* In₆N₅As in Cm, no. 8: PET-MAD-S 1.6 (machine-learned potential) lowest zone-center optical phonon frequency (negative if imaginary) 51.02 cm^-1
* Pb2SnSe3 in P-3m1: DFT (PBE) lowest zone-center optical phonon frequency (negative if imaginary) -26.74 cm^-1
* MoWSe₄ in P6̄m2, no. 187, constrained to the WMoS₄ lattice: rev-vdW-DF2 lowest zone-center optical phonon frequency (negative if imaginary) 43.21 cm^-1
* GeSi₃ in P3m1, no. 156, P = 2 GPa: revPBE lowest zone-center optical phonon frequency (negative if imaginary) 84.82 cm^-1
* InNi₄Si in P6̄m2, no. 187: SevenNet-l3i5 (machine-learned potential) lowest zone-center optical phonon frequency (negative if imaginary) -83.37 cm^-1
* CdCaF₄ in Cmmm, no. 65: DFT (PBE) (remark: doubtful) lowest zone-center optical phonon frequency (negative if imaginary) 94.08 cm^-1
* theta-TaN in P-6m2: DFT (PBE) lowest zone-center optical phonon frequency (negative if imaginary) 511.9 cm^-1
* Zr₄HfO₁₀ in R3̄m, no. 166: MACE-MPA-0 (machine-learned potential) lowest zone-center optical phonon frequency (negative if imaginary) 71.24 cm^-1